Within SevenNet-l3i5 (machine-learned potential), TiMoSi4 (F222) is found to have a formation energy per atom of -0.5 eV/atom.